{"compound": "α-cristobalite SiO2(101) with 4.9 single silanols per nm²", "system": "N atom (in C6H17HfN2S; bonded to 2 C and Hf; one of 2 alike) of the adsorbed product of the step O-Hf(NEtMe)3* + H2S → O-Hf(NEtMe)2(SH)* + HNEtMe (earlier: Hf(NEtMe)4 binds at O-H and loses NEtMe as HNEtMe), coverage 0.61 per nm²", "method": "HSE06 ΔSCF on r2SCAN+rVV10 geometries", "remark": "its lab check passed, but had no case like this; the product may have lower forms", "N 1s binding energy (referenced to the vacuum level of the adsorbate-free surface, calibrated to one measured line) [eV]": 402.80}